Calculated properties

r2SCAN meta-GGA predicts that AgBi in P63/mmc has a density of 10.26 g/cm³, a mean distance to the nearest neighbour of 2.910 Å, a lattice constant a of 4.580 Å, a lattice constant c of 5.644 Å and a mean distance from the Ag site to its 8 nearest neighbours of 2.953 Å.